DFT results

We ran PBEsol ΔSCF on r²SCAN geometries on a Zr atom (bonded to 5 O at 1.94 to 2.24 Å; 3.1 Å into the monoclinic ZrO2(010) from the electrode's outer plane) in a stack of TiN(001)/m-ZrO2(010)/TiN(001) stack (remark: atoms' shifts narrowly missed their lab check; one small model of the interface; the stack has a lower, rebuilt form; the stack's own moments are left out; a final state screened by an electron from the metal, up to 1 eV under the poorly screened one; the oxide's binding energies are probably too high) and found that its Zr 3d XPS binding energy difference (solid vs. Fermi level minus gas-phase ZrF4 vs. vacuum level) is -9.05 eV.